Formula & Space group & Functional & Remark & Result \\
\hline
K2Si2O5 & I41/a & GGA-PBE & - & electron effective mass 0.52 m_0 \\
EuVO$_{2}$S & P4/mmm, No. 123 & GGA-PBEsol & doubtful & DOS near E$_{F}$ (about ±0.2 eV) 0.933 states/eV per atom; spin polarization P close to the Fermi level 62.88 % \\